{"compound": "YScPd2", "space_group": "Fm-3m", "system": "Y_Sc^{×}, 32-atom host supercell", "method": "r2SCAN+SOC", "electronic density of states near the Fermi level (within about 0.4 eV) [states/eV per atom]": 0.621}
{"compound": "Mg4TeS3O16", "space_group": "P-43m", "method": "SevenNet-l3i5 (machine-learned potential)", "largest normal-mode wavenumber at the simulation cell's Brillouin-zone center [cm^-1]": 1162}